DFT-PBE gives V2TaMoO8 (space group Cmmm) a magnetic moment of 0.39 μ_B/atom.